Calculated properties

GaSc<sub>6</sub>Si [P-6m2] by PET-OMAD-S (machine-learned potential) => atomic volume 19.6 A^3/atom
Au<sub>2</sub>Cs<sub>4</sub>AsP [Amm2] by PET-OMAD-S (machine-learned potential) => atomic volume 34.1 A^3/atom
Pt<sub>5</sub>Co [Amm2] by EAM (force field) => atomic volume 14.5 A^3/atom
C4Cl3CoO4Ge [R3], at 2 GPa by r2SCAN+D3(BJ) => atomic volume 16.8 A^3/atom